At the HSE06@PBE level, Cd₄SeTe₃ (space group Pm) shows a calculated minimum direct band gap of 1.212 eV.
At the GW (G0W0 from PBE) level, Janus SnSSe (space group P3m1) (+1% biaxial strain in the (0001) plane) shows a calculated minimum direct band gap of 1.523 eV.